DFT results

At the r2SCAN+rVV10 level, C5H12N2O [C2/c, monoclinic] shows a formation energy from the elements of -0.25 eV atom⁻¹. According to r2SCAN+rVV10, Rb4CrNp3S8 [R-3m] has a formation energy from the elements of -1.70 eV atom⁻¹. At the DFT-r2SCAN level, LiLuW2O8 [P2/c] shows a formation energy from the elements of -2.74 eV atom⁻¹. According to DFT-r2SCAN, Al3CuPd2 [P-3m1, trigonal] has a formation energy from the elements of -0.69 eV atom⁻¹. At the r2SCAN+rVV10 level, GaSbTe2 [R-3m, rhombohedral] shows a formation energy from the elements of -0.13 eV atom⁻¹. At the DFT-r2SCAN level, IrNiCrMo [Pmmm, orthorhombic] shows a formation energy from the elements of -0.09 eV atom⁻¹. At the DFT-r2SCAN level, Bi3Sc5 [P63/mcm, hexagonal] shows a formation energy from the elements of -0.69 eV atom⁻¹. At the DFT-r2SCAN level, PdEuF6 [R-3, rhombohedral] shows a formation energy from the elements of -2.65 eV atom⁻¹. According to r2SCAN+rVV10, HoDy2Rb3S6 [C2/m, monoclinic] has a formation energy from the elements of -2.18 eV atom⁻¹. At the DFT-r2SCAN level, Mn2Ag14Se9 [P-3, trigonal] shows a formation energy from the elements of -0.21 eV atom⁻¹. At the r2SCAN+U+rVV10 level, SnCrTlCl6 [P312, trigonal] shows a formation energy from the elements of -1.22 eV atom⁻¹. According to DFT-r2SCAN, Y2BC2 [I4/mmm, tetragonal] has a formation energy from the elements of -0.59 eV atom⁻¹.